Simulation summary

Al(CH3)2_ads + MoO2Cl2_ads → Al(CH3)2Cl_ads + MoO2Cl_ads over Mo(321) was studied in rev-vdW-DF2 (remark: this method puts whole depositions too far uphill), where its reaction energy (each species adsorbed separately) equals 0.00 eV.
the reaction Pt(cyclo[CH2CH2CHCHCH2CHCHCH])(CH3)2* → Pt(CH3)2* + cyclo[CH2CH2CHCHCH2CHCHCH]* on Si-terminated PtSi(011) (axes b < a < c) was studied in RPBE//rev-vdW-DF2 (remark: this method puts whole depositions too far uphill; a pose with a barely broken bond is lower; the surface itself rearranges), where its reaction energy (each species adsorbed separately) equals -0.89 eV.
Within r²SCAN+rVV10//rev-vdW-DF2, cyclo[C(C(C)(CH2))CCHC(CH2)CHCH]* + O* → cyclo[C(C(C)(CH2))CCC(CH2)CHCH]* + OH* on Ru(10-15) (remark: not checked against measurements) is found to have a reaction energy (each species adsorbed separately) of 0.18 eV.
the reaction CNH2* → NH2* + C* on Si-terminated C54-TiSi2(111) was studied in rev-vdW-DF2 (remark: not checked against measurements; the surface itself rearranges), where its reaction energy (each species adsorbed separately) equals -1.03 eV.
The reaction O-H* + AlMe3 → O-AlMe2* + CH4 (AlMe3 = trimethylaluminium) on amorphous Al2O3 surface bearing 7.2 OH groups per nm² (A = 1.11 nm² per cell) was studied in r²SCAN+rVV10 (remark: not checked against measurements; one patch of a glass that a learned potential made; the slab has a lower form), where its reaction energy (from the separated reactants to the adsorbed products) equals -3.58 eV, its reaction energy (from the separated reactants to the separated products) equals -3.37 eV and its desorption energy of the gaseous product equals 0.20 eV.
the formation of atomic silicon and hexafluoroacetylacetonate from SiOC(CF3)(CHC(CF3)(O)) on Cu(111) (all species adsorbed) (hfac: hexafluoroacetylacetonate) was studied in RPBE//rev-vdW-DF2 (remark: not checked against measurements), where its reaction energy (each species adsorbed separately) equals -0.01 eV.
Within r²SCAN on r²SCAN+rVV10 geometries, the reaction Ge-S + H2O → Ge-OH + H-S of one molecule with one Ge-S bond in amorphous GeS2 (at one 2.23 Å bond picked as typical, with the attacked Ge bonded to 4 S, and the leaving S to 2 Ge at an angle of 109° to the bond) (remark: the same calculation in r2SCAN+rVV10 missed its lab check on reaction energies; a learned potential made the glass) is found to have a reaction energy (from the free gas and the empty glass, negative if favourable) of 0.60 eV.
Within rev-vdW-DF2//r²SCAN+rVV10, the etch step *Al + *OH + HF(g) + H2O(g) → *Al-F + H2O(g) + H2O(g) (HF turning OH into H2O, with H2O as the proton's relay) on AlN(0001), with OH on three in four of the top Al atoms and H2O on the rest (1.00 nm² cell) (remark: not checked against measurements; other bonds change too; the polar slab has an unscreened field; the surface is metastable, as it has a lower form) is found to have a reaction energy (from the separated reactants to the separated products) of -0.39 eV, a reaction energy (from the separated reactants to the adsorbed products, before desorption) of -1.57 eV and a desorption energy of both gaseous products of 1.18 eV.
the reaction Ir(Me-amd)* + O* → Ir* + CH3NC(CH3)(O)NCH3* on Ir(111) (Me-amd: N,N'-dimethylacetamidinate) was studied in RPBE//rev-vdW-DF2 (remark: this method puts whole depositions too far uphill), where its reaction energy (each species adsorbed separately) equals 1.81 eV.
The reaction [C8H11O2Si]* + Ru(tmm)(CO)3 → [C8H11O2Si]Ru(tmm)(CO)2* + CO (Ru(tmm)(CO)3 = tricarbonyl(trimethylenemethane)ruthenium) at a full inhibitor layer of trimethoxy(phenyl)silane (bound by SiPh(OMe)3 + H* → SiC8H11O2* + CH4O; 2.1 per nm²) on amorphous SiO2 surface bearing 4.1 OH groups per nm² (A = 1.45 nm² per cell) was studied in optB88-vdW//r²SCAN+rVV10 (remark: not checked against measurements; one patch of a glass that a learned potential made; the slab has a lower form), where its reaction energy (from the separated reactants to the adsorbed products) equals 0.67 eV and its reaction energy (from the separated reactants to the separated products) equals 0.84 eV.
Within r²SCAN+rVV10//rev-vdW-DF2, the reaction H2* → 2 H* on Si-terminated CoSi2(111) precovered with 8.1 Cl per nm² (in-plane cell area 1.12 nm²) (remark: not checked against measurements; the surface itself rearranges) is found to have a reaction energy (each species adsorbed separately) of -0.65 eV.
The reaction NH2* + APTES → C9H22NO3Si* + NH3 (APTES = (3-aminopropyl)triethoxysilane) on amorphous Si3N4 surface with 4.3 NH2 nm⁻² and 4.3 NH nm⁻² (A = 1.16 nm² per cell) was studied in r²SCAN+rVV10 (remark: not checked against measurements; its edge-sharing tetrahedra may be unusually reactive; one patch of a glass that a learned potential made; the slab has a lower form), where its reaction energy (from the separated reactants to the adsorbed products) equals -1.28 eV, its reaction energy (from the separated reactants to the separated products) equals -0.78 eV and its desorption energy of the gaseous product equals 0.50 eV.